compound & space group & case & method & remark & result & observed \\
\hline
cubic MgPdZn$_{2}$ & Fm$\bar{3}$m & - & r2SCAN+rVV10 & - & formation energy -0.36 eV per atom & - \\
tetragonal ZnInAlTe$_{4}$ & I$\bar{4}$ & - & DFT-r2SCAN & - & bulk modulus 31 GPa & - \\
cubic Ba$_{24}$W$_{7}$O$_{42}$(SO$_{6}$) & Fm$\bar{3}$m & - & DFT-HSE06 & - & formation energy -2.56 eV per atom & - \\
cubic Re$_{3}$Pd & Pm$\bar{3}$m & - & DFT-r2SCAN & - & formation energy 0.10 eV per atom & - \\
cubic MnIn$_{31}$P$_{32}$ & P$\bar{4}$3m & - & DFT-r2SCAN & - & bulk modulus 68 GPa & - \\
trigonal Ba$_{7}$Nb$_{4}$MoO$_{20}$ & P3m1 & - & DFT-HSE06 & - & computed band gap 4.25 eV & - \\
tetragonal Mo$_{3}$Si$_{4}$ & I4/mmm & - & DFT-r2SCAN & - & volume 13.7 Å³ per atom & - \\
TiO & Fm-3m & (100) surface & DFT-r2SCAN & - & work function 1.87 eV & TiO (phase not stated): work function 4.7 eV (photoemission spectroscopy) \\
tetragonal La$_{2}$NiO$_{4}$(111) surface & P4$_{2}$/ncm & - & r2SCAN+U & - & surface energy 1.07 J/m² & - \\
orthorhombic Ca$_{2}$CuAg & Amm2 & - & DFT-PBEsol & - & density 4.28 g/cm³; energy above competing phases 23 meV/atom; states at Fermi level 0.58 per eV per atom & - \\
triclinic Sn$_{24}$Ge$_{7}$O$_{37}$(CO$_{3}$) & P1 & treated as non-magnetic & r2SCANh & - & computed band gap 2.58 eV & - \\
cubic ScNi$_{2}$Ga(110) surface & Fm$\bar{3}$m & - & DFT-r2SCAN & on (110), with the saddle 0.15 eV below the gas & barrier to splitting gaseous NH3 in r2SCAN 0.00 eV & - \\